Simulation summary

1. amorphous HfO2 with 6.7 OH per nm², reaction [C4H10N]* + HfCl4 → Cl* + [C4H10N]HfCl3 at a full inhibitor layer of butylamine (bound by BuNH2 + OH* → C4H10N* + H2O; 4.2 per nm²), 1.19 nm² cell, gas at 10 Pa: transition-state theory on ωB97M-V//r2SCAN+rVV10 (remark: not checked against measurements; one patch of a glass that a learned potential made; with estimated vibrations) log10 of the net rate per site in s⁻¹ at 150 °C, ignoring competing reactions 0.3, log10 of the net rate per site in s⁻¹ at 250 °C, ignoring competing reactions 0.1, log10 of the net rate per site in s⁻¹ at 350 °C, ignoring competing reactions -0.1
2. clean Ru(0001), reaction [C8H17S]* + HfCl4 → Cl* + [C8H17S]HfCl3 at a full inhibitor layer of 1-octanethiol (bound by OctSH → C8H17S* + ½ H2; 5.7 per nm²), less one molecule per cell,, 1.57 nm² slab cell, gas phase at 10 Pa: transition-state theory on rev-vdW-DF2//r2SCAN+rVV10 (remark: not checked against measurements; from a constrained structure, not a true saddle; the products lie above the transition state; the reference layer relaxed to a lower form; the top may be a constrained point on the way into the layer; with estimated vibrations) log10 of the net rate per site in s⁻¹ at 150 °C, ignoring competing reactions -18.7, log10 of the net rate per site in s⁻¹ at 250 °C, ignoring competing reactions -13.8, log10 of the net rate per site in s⁻¹ at 350 °C, ignoring competing reactions -10.5
3. amorphous Ta2O5 with 4.7 OH per nm², carrying the product of O-H* + Ru(EtCp)(dmpd) → O-Ru(EtCp)* + Hdmpd, reaction Ru(EtCp)* + H2 → RuH(EtCp)* + H* (with that H on an atom that held the fragment), 1.27 nm² cell, gas at 10 Pa: transition-state theory on r2SCAN+rVV10 (remark: not checked against measurements; a bond of the adsorbed molecule is much longer than in the gas; one patch of a glass that a learned potential made; the precursor's own reaction is doubtful; the product can fall back, so it assumes a further step that takes 1 s; the slab has a lower form) log10 of the net rate per site in s⁻¹ at 150 °C, ignoring competing reactions -12.8, log10 of the net rate per site in s⁻¹ at 250 °C, ignoring competing reactions -12.4, log10 of the net rate per site in s⁻¹ at 350 °C, ignoring competing reactions -12.1, log10 of the net rate per site in s⁻¹ at 450 °C, ignoring competing reactions -11.9
4. β-Si3N4(0001) with 6.0 OH and 6.0 NH per nm², carrying the product of O-H* + Mo(PhEt)2 → O-Mo(PhEt)(PhEt·H)*, reaction Mo(PhEt)(PhEt·H)* + H2 → MoH(PhEt)* + PhEt·H2, 1.50 nm² slab cell, gas phase at 10 Pa: transition-state theory on ωB97M-V//r2SCAN+rVV10 (remark: not checked against measurements; a higher saddle may lie on the way; a lower path may exist; the reference surface relaxed to a lower form; the slab has a lower form; the surface rearranged as it relaxed; with estimated vibrations) log10 of the net rate per site in s⁻¹ at 150 °C, ignoring competing reactions -12.3, log10 of the net rate per site in s⁻¹ at 250 °C, ignoring competing reactions -9.3, log10 of the net rate per site in s⁻¹ at 350 °C, ignoring competing reactions -7.3, log10 of the net rate per site in s⁻¹ at 450 °C, ignoring competing reactions -5.8
5. clean Cu(110), reaction MoO2Cl2 → MoO2Cl* + Cl* at a full inhibitor layer of (dimethylamino)trimethylsilane (bound by SiMe3(NMe2) → SiC5H14N* + ½ H2; 1.9 per nm²), less one molecule per cell,, 1.08 nm² slab cell, gas phase at 10 Pa: transition-state theory on rev-vdW-DF2//r2SCAN+rVV10 (remark: not checked against measurements; an upper limit; with estimated vibrations) log10 of the net rate per site in s⁻¹ at 250 °C, ignoring competing reactions 4.2, log10 of the net rate per site in s⁻¹ at 400 °C, ignoring competing reactions 3.5, log10 of the net rate per site in s⁻¹ at 550 °C, ignoring competing reactions 0.5
6. a-SiO₂ with a surface OH coverage of 4.1 per nm², reaction [C6H5O]* + Ru(tmm)(CO)3 → [C6H5O]Ru(tmm)(CO)2* + CO (Ru(tmm)(CO)3 = tricarbonyl(trimethylenemethane)ruthenium) at a full inhibitor layer of phenol (bound by phenol + OH* → C6H5O* + H2O; 4.1 per nm²), 1.45 nm² slab cell, gas phase at 10 Pa: transition-state theory on r2SCAN+rVV10 (remark: not checked against measurements; from a constrained structure, not a true saddle; one patch of a glass that a learned potential made; the final products' energy is unknown; the slab has a lower form; with estimated vibrations) log10 of the net rate per site in s⁻¹ at 150 °C, ignoring competing reactions -49.8, log10 of the net rate per site in s⁻¹ at 250 °C, ignoring competing reactions -40.6, log10 of the net rate per site in s⁻¹ at 350 °C, ignoring competing reactions -34.4
7. clean (100) surface of TiN, reaction [C2H5S2]* + Ru(tmm)(CO)3 → [C2H5S2]Ru(tmm)(CO)2* + CO (Ru(tmm)(CO)3 = tricarbonyl(trimethylenemethane)ruthenium) at a full inhibitor layer of 1,2-ethanedithiol (bound by ethanedithiol → C2H5S2* + ½ H2; 3.4 per nm²), 1.78 nm² slab cell, gas phase at 10 Pa: transition-state theory on rev-vdW-DF2//r2SCAN+rVV10 (remark: not checked against measurements; an unconfirmed saddle; its electronic state is in doubt; the reference layer relaxed to a lower form; with estimated vibrations) log10 of the net rate per site in s⁻¹ at 150 °C, ignoring competing reactions -17.1, log10 of the net rate per site in s⁻¹ at 250 °C, ignoring competing reactions -14.3, log10 of the net rate per site in s⁻¹ at 350 °C, ignoring competing reactions -12.3
8. (110) face of tungsten with a half monolayer of atomic oxygen adsorbed in threefold hollow positions (2×1 periodicity), reaction C4H9S* → C4H9* + S* at a full inhibitor layer of butanethiol (bound by BuSH → C4H9S* + ½ H2; 5.3 per nm²), A = 1.70 nm² per cell: transition-state theory on r2SCAN+rVV10 (remark: this method missed its lab check on layers' densities and losses; a product that is written as adsorbed lies loose; the loss may only thin the layer; the product can fall back, so it assumes a further step that takes 1 s; the product is barely a minimum; the products may lie far above their lowest places; with estimated vibrations) log10 of the net rate per site in s⁻¹ at 150 °C, ignoring competing reactions -9.2, log10 of the net rate per site in s⁻¹ at 250 °C, ignoring competing reactions -7.4, log10 of the net rate per site in s⁻¹ at 350 °C, ignoring competing reactions -6.2, log10 of the net rate per site in s⁻¹ at 450 °C, ignoring competing reactions -5.3
9. hydroxylated wurtzite ZnO(0001), with 5.6 bridging OH per nm², reaction MoF6 → MoF5* + F*, 1.08 nm² cell, gas at 10 Pa: transition-state theory on HSE06-D3(BJ)//r2SCAN+rVV10 (remark: r2SCAN+rVV10 missed its lab check on sticking probabilities; includes a rearrangement of the surface; other bonds change too; the polar slab has an unscreened field; the product can fall back, so it assumes a further step that takes 1 s) log10 of the net rate per site in s⁻¹ at 150 °C, ignoring competing reactions 4.0, log10 of the net rate per site in s⁻¹ at 250 °C, ignoring competing reactions 3.6, log10 of the net rate per site in s⁻¹ at 350 °C, ignoring competing reactions 3.2, log10 of the net rate per site in s⁻¹ at 450 °C, ignoring competing reactions 2.9
10. (0001) surface of wurtzite CoO bearing 5.7 bridging OH groups per square nanometre, representing cobalt native oxide, reaction Ru(tmm)(CO)3 → Ru(tmm)(CO)2* + CO (Ru(tmm)(CO)3 = tricarbonyl(trimethylenemethane)ruthenium) at a full inhibitor layer of 3-hexyne (bound by hexyne + H* → C6H11*; 2.8 per nm²), 1.40 nm² slab cell, gas phase at 10 Pa: transition-state theory on optB88-vdW//r2SCAN+rVV10 (remark: not checked against measurements; from a constrained structure, not a true saddle; the final products' energy is unknown; this method nearly closes the oxide's gap; with estimated vibrations) log10 of the net rate per site in s⁻¹ at 150 °C, ignoring competing reactions -43.8, log10 of the net rate per site in s⁻¹ at 250 °C, ignoring competing reactions -35.5, log10 of the net rate per site in s⁻¹ at 350 °C, ignoring competing reactions -29.9
11. hydroxylated hexagonal La₂O₃(0001) (10.0 OH/nm²), reaction Ru(tmm)(CO)3 → RuC7H6O3* (in which the surface's O-H bond parts; Ru(tmm)(CO)3 = tricarbonyl(trimethylenemethane)ruthenium) at a full inhibitor layer of butanethiol (bound by BuSH + OH* → C4H9S* + H2O; 5.8 per nm²), less one molecule per cell,, 1.20 nm² slab cell, gas phase at 10 Pa: transition-state theory on r2SCAN+rVV10 (remark: not checked against measurements; a higher saddle may lie on the way; an unconfirmed saddle; other bonds change too; the product can fall back, so it assumes a further step that takes 1 s; the slab has a lower form; the surface has many forms, and lower ones may exist; with estimated vibrations) log10 of the net rate per site in s⁻¹ at 150 °C, ignoring competing reactions -32.8, log10 of the net rate per site in s⁻¹ at 250 °C, ignoring competing reactions -29.4, log10 of the net rate per site in s⁻¹ at 350 °C, ignoring competing reactions -27.1
12. bare cubic TaN(100), distorted, reaction HfCp(NMe2)3 → Hf(C5H5)(NMe2)2* + NMe2* (HfCp(NMe2)3 = (cyclopentadienyl)tris(dimethylamido)hafnium), 1.54 nm² cell, gas at 10 Pa: transition-state theory on r2SCAN+rVV10 (remark: this method missed its lab check on sticking probabilities; a structure isn't fully relaxed; includes a rearrangement of the surface; the ideal slab's distortion is peculiar to this cell) log10 of the net rate per site in s⁻¹ at 150 °C, ignoring competing reactions 4.1, log10 of the net rate per site in s⁻¹ at 250 °C, ignoring competing reactions 4.1, log10 of the net rate per site in s⁻¹ at 350 °C, ignoring competing reactions 3.9, log10 of the net rate per site in s⁻¹ at 450 °C, ignoring competing reactions 3.7
13. amorphous WO3 with 4.1 OH per nm² (a model of tungsten's native oxide), carrying the product of O-H* + Mo(MeCp)(CO)2(NO) → O-Mo(CO)2(NO)* + MeCpH, reaction Mo(CO)2(NO)* + H2 → Mo(CO)(NO)(H2)* + CO, 1.46 nm² cell, gas at 10 Pa: transition-state theory on HSE06-D3(BJ)//r2SCAN+rVV10 (remark: not checked against measurements; an approximate top, which may be no true saddle; includes a rearrangement of the surface; one patch of a glass that a learned potential made; the precursor's own reaction is doubtful) log10 of the net rate per site in s⁻¹ at 150 °C, ignoring competing reactions -9.6, log10 of the net rate per site in s⁻¹ at 250 °C, ignoring competing reactions -6.7, log10 of the net rate per site in s⁻¹ at 350 °C, ignoring competing reactions -4.8, log10 of the net rate per site in s⁻¹ at 450 °C, ignoring competing reactions -3.5
14. bare β-Mo2N(001), reaction Hf(NMe2)4 → Hf(NMe2)3* + NMe2* (Hf(NMe2)4 = tetrakis(dimethylamido)hafnium), 1.44 nm² slab cell, gas phase at 10 Pa: transition-state theory on optB88-vdW//r2SCAN+rVV10 (remark: r2SCAN+rVV10 missed its lab check on sticking probabilities; its electronic state is in doubt; r2SCAN+rVV10's magnetism here may be an artefact; the product can fall back, so it assumes a further step that takes 1 s; the saddle may be that of another motion; the slab has a lower form; with estimated vibrations) log10 of the net rate per site in s⁻¹ at 150 °C, ignoring competing reactions -5.0, log10 of the net rate per site in s⁻¹ at 250 °C, ignoring competing reactions -4.1, log10 of the net rate per site in s⁻¹ at 350 °C, ignoring competing reactions -3.5, log10 of the net rate per site in s⁻¹ at 450 °C, ignoring competing reactions -3.1
15. amorphous MoO₃ with 4.1 OH/nm² (model of the native oxide on Mo), reaction C2H5O* + H2O → EtOH + OH* at a full inhibitor layer of ethanol (bound by EtOH + OH* → C2H5O* + H2O; 3.4 per nm²), 1.46 nm² slab cell, gas phase at 10 Pa: transition-state theory on rev-vdW-DF2//r2SCAN+rVV10 (remark: r2SCAN+rVV10 missed its lab check on layers' densities and losses; one patch of a glass that a learned potential made; the loss may only thin the layer) log10 of the net rate per site in s⁻¹ at 150 °C, ignoring competing reactions -3.4, log10 of the net rate per site in s⁻¹ at 250 °C, ignoring competing reactions -2.7, log10 of the net rate per site in s⁻¹ at 350 °C, ignoring competing reactions -2.2, log10 of the net rate per site in s⁻¹ at 450 °C, ignoring competing reactions -1.8
16. a-Al₂O₃ (7.2 OH/nm²) bearing O-MoO₂Br* from O-H* + MoO₂Br₂ → O-MoO₂Br* + HBr, reaction MoO2Br* + H2 → MoHOBr(OH)*, 1.11 nm² slab cell, gas phase at 10 Pa: transition-state theory on ωB97M-V//r2SCAN+rVV10 (remark: not checked against measurements; one patch of a glass that a learned potential made; the product can fall back, so it assumes a further step that takes 1 s; the slab has a lower form; with estimated vibrations) log10 of the net rate per site in s⁻¹ at 150 °C, ignoring competing reactions -18.2, log10 of the net rate per site in s⁻¹ at 250 °C, ignoring competing reactions -14.9, log10 of the net rate per site in s⁻¹ at 350 °C, ignoring competing reactions -14.2, log10 of the net rate per site in s⁻¹ at 450 °C, ignoring competing reactions -13.8